| Compound | Symmetry | Theory | V/N [Å³/atom] |
|---|---|---|---|
| Cu₅Ga | C2/m | r2SCAN | 11.9 |